DFT results

Pd₄Ni [I4/mmm], +1% strain applied along the [110] axis by MACE-MPA-0 (machine-learned potential) → volume 14.6 Å³ per atom